Computed values

Compound  Symmetry  System  Functional  Color coordinate b*  C* value in CIELAB colour space  Flat-surface solar absorptance [%]  Luminous transmittance in daylight (10 nm film) [%]  Width of the spectral range with hyperbolic behavior [eV]  Reflectance difference between polarizations at 633 nm [points]
Na2PPd  Cmcm  wavelength: 633, thickness: 10  DFT-PBEsol  -2  8  63  54  0.42  21